Computed values

Crystal	Space group	Theory	Computed electronic band gap [eV]	measured
RbV3O8	P21/m	HSE06	3.48	-
wurtzite BeTe	P63mc	G0W0 with spin-orbit coupling	2.94	BeTe (F-43m): band gap = 2.8 eV